Calculated properties

With rev-vdW-DF2, we obtain for the reaction NH2* + O* → NH* + OH* on Al/Ru-terminated RuAl(110) (remark: this method missed its lab check) an activation barrier from the separately adsorbed reactants of 0.99 eV.
Calculations on an m-HfO2 (011) slab in vacuum (P21/c, 8 cation layers) (with 1 × (3 O replaced by 2 N) on each face per 37 Å² cell) with HSE06 on r2SCAN+rVV10 geometries (remark: this method missed its lab check; the k-mesh can miss a band edge) yield an ionisation energy (from the bulk band edge, mean of both faces) of 5.92 eV.
Calculations on Al on B's site next to B on N's site in h-BN in P63/mmc (at the measured lattice, charge +3, spin 1/2, about Cs symmetry, nucleus: B with 3 N at 1.56 to 1.57 Å and 1 Al at 2.13 Å, part of the defect and with the most spin) with HSE06 (remark: in a test radical the isotropic part was over 25% off the all-electron value) yield an isotropic ¹¹B hyperfine coupling a of 143 MHz and an axial ¹¹B hyperfine coupling b (A∥ = a + 2b) of 33.9 MHz.
With HSE06, we obtain for the Au-Al pair (Au(Si)–Al(Si)) in diamond cubic Si (charge 0, spin 1, about C3v symmetry, nucleus: Si with 4 Si at 2.35 to 2.36 Å, 7.73 Å from the atom with the most spin, mean of 6 alike) (remark: the ground state is unsure) a net spin on the atom (in its Voronoi cell) of 0.013 electrons, a net s spin on the atom (in its PAW sphere) of 0.001 electrons, a net p spin on the atom (in its PAW sphere) of 0.005 electrons and a net d spin on the atom (in its PAW sphere) of 0.001 electrons.
With rev-vdW-DF2, we obtain for the loss of one H atom from adsorbed CHCCHCHCHCC to the Rh(100) surface, leaving CCCHCHCHCC* and H* (remark: this method missed its lab check) an activation barrier from the adsorbed reactant of 0.92 eV.
With LAK on r2SCAN geometries, we obtain for an O atom (bonded to 2 In and 1 Ga at 1.88 to 2.25 Å) in amorphous In-Ga-Zn-O (In:Ga:Zn = 2:1:1) (defect-free, quenched sample 8) (remark: such values missed their lab check; a learned potential made the glass) a quadrupole coupling C_Q of ¹⁷O of 3.06 MHz.
With r2SCAN ΔSCF on r2SCAN+rVV10 geometries, we obtain for a C atom (bonded to 3 H and N; one of 4 alike) of intact adsorbed Zr(NEtMe)4 on dried amorphous SiO2, with strained, exposed Si and 1.4 free OH per nm² (coverage 0.69 per nm²) (remark: not checked against measurements; one small patch, and a learned potential made the glass; the surface is metastable, as it has a lower form; at best metastable, as a reacted form is lower) a core-level C 1s binding-energy shift (relative to C bonded to 3 H and N in gaseous Zr(NEtMe)4, a mean over 4 such atoms) of 0.31 eV, an initial-state part of the C 1s shift (relative to C bonded to 3 H and N in gaseous Zr(NEtMe)4, a mean over 4 such atoms) of 0.98 eV and a final-state (screening) part of the C 1s shift (relative to C bonded to 3 H and N in gaseous Zr(NEtMe)4, a mean over 4 such atoms) of -0.67 eV.
Calculations on a single Co adatom on C-covered Cu(111) (θ_C = 0.25 ML) with PBEsol (remark: not checked against measurements; the adatom is metastable, as it's lower once it enters or rearranges the surface; functionals disagree on its spin; the added element's arrangement is assumed) yield a hopping diffusion barrier in the easiest direction of 2.282 eV.
Calculations on the reaction Ga-N-H* + SiH2Cl2 → Ga-N-SiH2Cl* + HCl (next cycle's ligand exchange; following N-H* + GaMe3 → N-GaMe2* + CH4 and then N-GaMe2* + NH3 → N-GaMe(NH2)* + CH4 and then N-GaMe(NH2)* + NH3 → N-Ga(NH2)2* + CH4; the grafted Ga is bonded to one N and one NH2 of the surface) on β-Si3N4(0001) functionalized with 6.0 NH2 and 6.0 NH per square nanometer (1.50 nm² cell) with r2SCAN+rVV10 yield a zero-point correction to the activation barrier (from the adsorbed state) of -0.06 eV, a zero-point correction to the transition-state energy (relative to the separated reactants) of 0.02 eV, a zero-point correction to the adsorption energy before reaction of 0.08 eV and a zero-point correction to the reaction energy (from the separated reactants to the separated products) of -0.13 eV.
With LC-ωPBE-D3(BJ)/SMD//B3LYP-D4, we obtain for H3PO4-assisted hydrolysis of the Si–N bond in the silicon nitride cluster model SiF3-NHSi(NH2)3 in aqueous solution (3 further explicit waters, etchant at 1 mol/L, associative path) (remark: this method missed its lab check; the change with temperature is unreliable; ωB97M-V's Si-N barriers are far below those from measured etch rates) a log10 of the Eyring rate per bond in s⁻¹ (80 °C, 1 mol/L of etchant) of 9.0 and a log10 of the Eyring rate per bond in s⁻¹ (160 °C, 1 mol/L of etchant) of 9.0.
Calculations on Co on Si's site in 3C-SiC in F-43m (3C polytype, charge -1, spin 2, about D2d symmetry, nucleus: C with 4 Si at 1.88 to 1.89 Å, 3.61 Å from the atom with the most spin, mean of 8 alike) with HSE06 yield an isotropic ¹³C hyperfine coupling a of -0.35 MHz, an axial ¹³C hyperfine coupling b (A∥ = a + 2b) of 0.29 MHz, a net spin on the atom (in its Voronoi cell) of 0.002 electrons and a net p spin on the atom (in its PAW sphere) of 0.001 electrons.
With LAK on r2SCAN geometries, we obtain for an O atom (bonded to 2 In and 2 Zn; 3.72 Å from the defect) at an O vacancy holding two H (charge +2; as one H on metal and a hydroxyl; the missing O was bonded to 3 In; nearest metals In at 2.0 Å, In at 2.1 Å, In at 2.3 Å, Zn at 3.4 Å and In at 3.6 Å) in In-Zn-O in the amorphous phase (In:Zn at. ratio 5:1) (remark: such values missed their lab check; a learned potential made the glass) a quadrupole coupling C_Q of ¹⁷O of -1.53 MHz.
With DD-PBE0 on HSE06 geometries, we obtain for the Si-Ge pair (Si(Al)–Ge(Al)) in sapphire (Al2O3) (charge -1, spin 1/2, about C3 symmetry, nucleus: Al with 6 O at 1.84 to 2.01 Å, 4.47 Å from the atom with the most spin, mean of 3 alike) (remark: this charge is never the stable one) a quadrupole coupling eQVzz/h of ²⁷Al of 2.54 MHz and a net spin on the atom (in its Voronoi cell) of 0.002 electrons.
Calculations on thermal ALD of CuAl on Al/Cu-terminated η2-CuAl(001) (axes b < c < a) from [CuI]3, then AlCl3, then H2 (doses: 10 Pa for 2 s then 100 Pa for 10 s then 100 Pa for 10 s, with 5 s purges) with a mean-field microkinetic model on RPBE//rev-vdW-DF2 (worse than guessing on published processes) (remark: this model missed its lab check; growth may be false or begin too cold, as the functionals may put it too far downhill; growth from the precursor alone may be false; saturation is unsure, as dense layers rebuild the surface; no growth of CuAl) yield a net Al growth per cycle (100 °C) of 0.00 atoms/nm², a net Cu growth per cycle (100 °C) of 0.00 atoms/nm², a net Al growth per cycle (200 °C) of 0.00 atoms/nm² and a net Cu growth per cycle (200 °C) of 0.079 atoms/nm².
With r2SCAN ΔSCF on r2SCAN+rVV10 geometries, we obtain for a C atom (in CH3O; bonded to 3 H and O) of the adsorbed product of the step OH* + MeOH → OMe* + H2O on hydroxylated β-Ga2O3(010), with 5.8 terminal OH and 5.8 bridging OH per nm² (coverage 0.73 per nm²) (remark: not checked against measurements; the product may have lower forms) a core-level C 1s binding-energy shift (relative to C bonded to 3 H and O in gaseous MeOH) of -1.59 eV, an initial-state part of the C 1s shift (relative to C bonded to 3 H and O in gaseous MeOH) of -0.07 eV and a final-state (screening) part of the C 1s shift (relative to C bonded to 3 H and O in gaseous MeOH) of -1.52 eV.
Calculations on a surface Ru atom (bonded to 9 Ru, and to N of the adsorbate; 0.1 Å above the adsorbate-free surface's top heavy atom; one of 4 alike) beside intact adsorbed Mo(NtBu)2(NMe2)2 on bare Ru(0001) surface (coverage 0.63 per nm²) with RPBE ΔSCF on r2SCAN+rVV10 geometries (remark: its lab check passed, but had no case like this; partly dissociated, with a bond stretched by over 18%) yield a core-level Ru 3d5/2 binding energy (from the Fermi level, calibrated to one measured line) of 279.76 eV and a core-level Ru 3d5/2 binding-energy shift (relative to the substrate's own line) of -0.24 eV.
Calculations on the reaction Co(acac)3* → Co(CH3C(O)CHC(CH2)O)(acac)2* + H* on Si-terminated CoSi2(111) precovered with 4.0 CH3 per nm² (1.49 nm² cell, acac: acetylacetonate) with rev-vdW-DF2 (remark: this method missed its lab check on clean surfaces' barriers; it binds differently on the clean surface) yield an energy of the transition state less that on the clean surface, both relative to the gas of 0.53 eV.
With r2SCAN+rVV10, we obtain for the reaction H2O → OH* + H* (dissociative adsorption) on bare TiN(100) (1.16 nm² cell) (remark: its electronic state is in doubt) a Bader charge of the reacting Ti atom at the transition state of 1.94 e, a Bader charge of the reacting N atom at the transition state of -1.79 e, a Bader charge of the reacting O atom at the transition state of -1.22 e and a Bader charge of the reacting H atom at the transition state of 0.53 e.
Calculations on N on C's site next to interstitial H in C in Fd-3m (net spin 1 μB at charge +1 and 0 μB at charge 0) with HSE06 (remark: such energies were too low in their lab check) yield a vertical emission energy if radiative (electron capture at charge +1) of 3.79 eV, a vertical photoionization energy (electron release from charge 0) of 4.97 eV, a vertical emission energy if radiative (hole capture at charge 0) of 0.33 eV and a vertical photoionization energy (hole release from charge +1) of 1.51 eV.
Calculations on a ligand-exchange intermediate for Ga(C2H5)2F(g) + Zn(C2H5)2(g) → Ga(C2H5)3(g) + Zn(C2H5)F(g) (singlet, with both the old and the new bonds) with ωB97M-V//ωB97X-D3(BJ) (remark: not checked against measurements) yield an enthalpy at 298 K relative to the separated reactants of -69.1 kJ/mol.
With G0W0@ωB97X-D3(BJ)//ωB97X-D3(BJ), we obtain for gaseous AlMe2(CH2Ph) (name: (benzyl)dimethylaluminium) (remark: not checked against measurements) a binding energy of occupied level 14 (counted from the highest, with levels of like energy grouped) of 19.6 eV, a binding energy of occupied level 15 (counted from the highest, with levels of like energy grouped) of 21.4 eV, a binding energy of occupied level 16 (counted from the highest, with levels of like energy grouped) of 21.7 eV, a binding energy of occupied level 17 (counted from the highest, with levels of like energy grouped) of 23.4 eV, a binding energy of occupied level 18 (counted from the highest, with levels of like energy grouped) of 24.1 eV and a binding energy of occupied level 19 (counted from the highest, with levels of like energy grouped) of 26.4 eV.
Calculations on the Pt(CH3)2(CO)2/H2O process for Pt, Pt(CH3)2(CO)2(g) + 2 H2O(g) → Pt(s) + 4 CO(g) + 5 H2(g) with ωB97M-V with measured sublimation enthalpies (remark: this method missed its lab check) yield a reaction enthalpy at 298 K of 2.62 eV.
With TASK on r2SCAN+rVV10 geometries, we obtain for a shorted capacitor of polar (Pca21) Hf0.5Zr0.5O2 (001) between Ti-ended TiN(111) electrodes (8 cation planes thick, ordered alloy, rock-salt TiN strained to fit the film, abrupt single-domain model, polarization counted from cubic fluorite, with Zr in place of all the outermost cations at its top interface, polarized away from the top interface) (remark: not checked against measurements; the film became distorted at an interface; the reference film became distorted at an interface) a shift of the top interface's electron barrier from the stoichiometric interface's of 0.03 eV.
Calculations on silicon and cerium co-doped tetragonal-phase Hf0.5Zr0.5O2 (P42/nmc), at 6.25% and 6.25% of cation sites, respectively (stress-free, one quasi-random Hf14Zr14Si2Ce2O64 cell) with LDA (remark: not checked against measurements; the tetragonal cell is distorted, and is tetragonal only on average; the atoms moved further after the cell was relaxed, which leaves some stress) yield a shortest edge of the pseudocubic cell of 5.015 Å, a middle edge of the pseudocubic cell of 5.042 Å and a longest edge of the pseudocubic cell of 5.171 Å.
With r2SCAN+rVV10//rev-vdW-DF2, we obtain for the reaction AlH3(N(CH3)3)* → AlH2(N(CH3)3)* + H* on Al-terminated Al3Ta(110) precovered with 17.9 Ta per nm² (1.4 nm² cell) (remark: the same calculation in rev-vdW-DF2 missed its lab check on clean surfaces' barriers; a bond is so stretched that an adsorbate may be little more than its pieces; an adsorbed state may be short-lived; it may split as it lands; no saddle, as the path falls straight to the products) an energy of the proposed path's top above the adsorbed reactant of 0.05 eV.
With HISS + one-dimensional multiphonon theory with HSE06 coupling, we obtain for Zn on In's site in bixbyite In2O3 in Ia-3 (on the In site with 6 O neighbours at a mean 2.19 Å, net spin 2 μB at charge +1 and 1 μB at charge 0) (remark: the same atoms are lower as another defect; the carrier changes its orbital on the way; the host also self-traps holes; from an extrapolated curve; such values missed their lab check badly, and real capture can be far faster) a direct multiphonon capture cross-section at 300 K (hole capture at charge 0) of 2.1e-15 cm².
Calculations on the aqueous oxidation of the Si-Si bond of Si(SiH3)F2-SiH3 (a cluster model of silicon) by H2O2 (2 further explicit waters, etchant at 1 mol/L, multistep oxidation) with DLPNO-CCSD(T)/CBS//B3LYP-D4 plus ωB97M-V/SMD solvation (remark: this method missed its lab check) yield a Gibbs energy barrier at 25 °C (largest rise from the reactants or any minimum reached first) of 79.4 kJ/mol and a log10 of the Eyring rate per bond in s⁻¹ (25 °C, 1 mol/L of etchant) of -1.1.
With HSE06, we obtain for the Zn-Zn pair (Zn(Ga)–Zn(Ga)) in wurtzite GaN (charge 0, spin 1, about Cs symmetry, nucleus: Ga with 4 N at 1.93 to 1.94 Å, 1.93 Å from the atom with the most spin) (remark: probably depends on the cell's size; the isotropic part lacks core polarization) an isotropic ⁶⁹Ga hyperfine coupling a of -65.0 MHz and an axial ⁶⁹Ga hyperfine coupling b (A∥ = a + 2b) of 1.21 MHz.
With r2SCAN+rVV10, we obtain for a shorted capacitor of tetragonal (P4mm) PbZr0.5Ti0.5O3 (001) between Ir(001) electrodes (17 cation planes thick, ending in (Zr,Ti)O2, ordered alloy, fcc Ir strained to fit the film, abrupt single-domain model, planes counted from the interface that the polarization points away from) (remark: not checked against measurements) an out-of-plane polar cation-anion offset in cation plane 7 of 0.32 Å, an out-of-plane polar cation-anion offset in cation plane 8 of 0.42 Å, an out-of-plane polar cation-anion offset in cation plane 9 of 0.32 Å, an out-of-plane polar cation-anion offset in cation plane 10 of 0.42 Å, an out-of-plane polar cation-anion offset in cation plane 11 of 0.32 Å and an out-of-plane polar cation-anion offset in cation plane 12 of 0.42 Å.
Calculations on Sc on Zr's site in HfZrO4 in P21 (an ordered alloy) with r2SCAN with HSE06 band edges (remark: this method missed its lab check) yield a highest stable charge of 1 e and a lowest stable charge of -1 e.
With r²SCAN, we obtain for an O atom (bonded to 2 Ga and 1 Zn; 3.28 Å from the defect) (the higher in shift of 2 such) at an O vacancy (charge +2; the missing O was bonded to 3 Ga and 1 Zn; nearest metals Ga at 1.9 Å, Ga at 2.3 Å, Zn at 2.5 Å, Ga at 2.8 Å and Ga at 3.0 Å) in Ga-Zn-O in the amorphous phase (Ga:Zn at. ratio 5:1) (remark: not checked against measurements; a learned potential made the glass; includes a lasting rearrangement of the glass; without the cell's charged background, about 0.2 eV higher per unit of positive charge; with the core hole its sign may differ) an initial-state O 1s binding-energy shift (relative to its element's mean in the defect-free film) of -0.14 eV and an initial-state O 1s binding-energy shift (relative to the same atom without the defect) of 0.07 eV.
With HSE06 on r2SCAN geometries, we obtain for BP in F-43m, #216 (in tension along [111], other stresses relaxed) (remark: the same calculation in r2SCAN missed its lab check) an ideal tensile strength (estimated at r2SCAN's peak strain) of 39.5 GPa.